With DFT-LDA, we obtain for VTe4 (P4/mcc) (on the lattice of TaTe4) a density of states within about 0.2 eV of the Fermi energy of 0.448 states/eV per atom. With r²SCAN+SOC, we obtain for rhombohedral TaV2C2 (#166) (in the HfV2C2 lattice) a density of states within about 0.2 eV of the Fermi energy of 0.554 states/eV per atom. With TM, we obtain for WTi2TaC4 (R3m) a density of states within about 0.2 eV of the Fermi energy of 0.336 states/eV per atom. Calculations on cubic TiV2Au (#216) (in the TiV2Ir lattice) with WC yield a density of states within about 0.2 eV of the Fermi energy of 1.199 states/eV per atom and a mean magnitude of the group velocity on the Fermi surface of 2.308 10⁵ m/s. Calculations on trigonal Ta2C (#162) with TM yield a density of states within about 0.2 eV of the Fermi energy of 0.358 states/eV per atom. Calculations on orthorhombic CaLuGaSi (#38) with DFT-LDA yield a density of states within about 0.2 eV of the Fermi energy of 0.682 states/eV per atom. With r²SCAN, we obtain for LaPt3Al2 (P6/mmm) a density of states within about 0.2 eV of the Fermi energy of 0.321 states/eV per atom, a direction-averaged Drude plasma frequency of 5.710 eV, a basal-plane Drude plasma energy ħω_p of 3.671 eV, an intraband plasma frequency ωp (E ∥ c) of 8.419 eV, a direction-averaged ρλ of 13.52 10⁻¹⁶ Ω m² and a product of resistivity and electron mean free path in the ab plane of 27.91 10⁻¹⁶ Ω m². With HSE, we obtain for Sr3InO (Pm-3m) a density of states within about 0.2 eV of the Fermi energy of 0.702 states/eV per atom. With optB88-vdW, we obtain for orthorhombic ScNi4Ga (#65) a density of states within about 0.2 eV of the Fermi energy of 0.635 states/eV per atom. Calculations on MgNiSi (P4/nmm) with GGA-PBEsol yield a density of states within about 0.2 eV of the Fermi energy of 0.508 states/eV per atom. Calculations on tetragonal Hf3VC2N2 (#99) with r²SCAN yield a density of states within about 0.2 eV of the Fermi energy of 0.316 states/eV per atom. Calculations on hexagonal TaPdS2 (#187) (in the VPdS2 lattice) with OFR2 yield a density of states within about 0.2 eV of the Fermi energy of 0.400 states/eV per atom and a mean magnitude of the group velocity on the Fermi surface of 4.266 10⁵ m/s. Calculations on orthorhombic KIn2 (#74) with r²SCAN yield a density of states within about 0.2 eV of the Fermi energy of 0.572 states/eV per atom. Calculations on L12 PtNi3 (#221) (+1% (001) biaxial strain) with r²SCAN yield a density of states within about 0.2 eV of the Fermi energy of 1.234 states/eV per atom, a mean magnitude of the group velocity on the Fermi surface of 2.963 10⁵ m/s, a spin polarization near the Fermi level of -74.60 %, a highest spin moment of any atom of 0.889 μB, an energy difference ΔE with respect to the unstrained lattice of 2.233 meV/atom and an average in-plane stress (tensile positive) of 2.868 GPa. Calculations on hexagonal TaInS2 (#187) (uniaxial strain ∥ [0001]: +2.4%, transverse dimensions constant) with HSE yield a density of states within about 0.2 eV of the Fermi energy of 0.351 states/eV per atom and a mean magnitude of the group velocity on the Fermi surface of 5.495 10⁵ m/s. Calculations on cubic Ag2SnSb (#225) with HSE yield a density of states within about 0.2 eV of the Fermi energy of 0.292 states/eV per atom and a mean magnitude of the group velocity on the Fermi surface of 12.56 10⁵ m/s.